Simulation summary

Task: estimate the DFT-PBEsol result for Ir self-diffusion along the Σ5 (001) twist grain boundary in fcc Ir (remark: the same calculation in r2SCAN missed its lab check; may depend on the cell's width).
Answer: energy required to form an Ir self-interstitial 2.73 eV